Calculated properties

## C1 Sc3 Si1 (Pm-3m), neutral antisite Si on the C sublattice (Si_C), supercell of 35 atoms
DFT-PBEsol results
D(E) averaged from about 0.4 eV below to about 0.4 eV above E_F: 0.421 states/eV per atom

## Cl3 Tl1 (C2/m)
DFT (LDA) results
remark: doubtful: it includes the strain energy of another functional's geometry
heat of formation: -0.85 eV atom⁻¹
experimental value: formation enthalpy -315 kJ/mol (monoclinic, 298 K)

## N1 V1(110) (I4_1md), 4.7 Å thin film
DFT (r2SCAN) results
surface energy γ: 3.32 J m-2

## La6 N1 S2 Se3 (C2/m), neutral La monovacancy (V_La) (site 2 of 2), supercell of 36 atoms
DFT-PBEsol results
D(E) averaged from about 0.4 eV below to about 0.4 eV above E_F: 0.422 states/eV per atom